Computed values

## orthorhombic MnNa<sub>2</sub>Cl<sub>4</sub> (Pbam, orthorhombic)
r2SCAN+U results
electron effective mass along c: 0.86 m_0
effective electron mass in the a direction: 46 m_0

## monoclinic RbKOHCl (P2<sub>1</sub>/m, monoclinic)
r2SCAN meta-GGA results
electron mass in a direction 6° away from the perpendicular to the b–c plane: 0.43 m_0
m<sub>e</sub>* perpendicular to that axis: 0.47 m_0